Compound & Symmetry & System & Functional & Starting DFT (r2SCAN) gap for G0W0 [eV] \\
\hline
BaSrFe4O8 & #162 & start: r²SCAN & DFT (r2SCAN) & 2.79 \\
CaVO2 & R-3m & start: r²SCAN & DFT (r2SCAN) & 2.01 \\